First-principles data

Compound  Symmetry  Functional  Result
tetragonal Ca₂YSnO  P4/mmm, #123  r2SCAN  per-atom electron population of the occupied Y(4d) states 2.2; mean energy of the filled yttrium 4d states measured from the Fermi level -2.77 eV; per-atom electron population of the occupied Sn(5s) states 1.5; mean energy of the filled tin 5s states measured from the Fermi level -8.12 eV; per-atom electron population of the occupied Sn(5p) states 3.9; mean energy of the filled tin 5p states measured from the Fermi level -2.70 eV
VFeRu  P-3m1  r2SCAN  ⟨V$_{Bader}$⟩(V) 9.5 Å³; ⟨V$_{Bader}$⟩(Fe) 11.7 Å³; ⟨V$_{Bader}$⟩(Ru) 17.6 Å³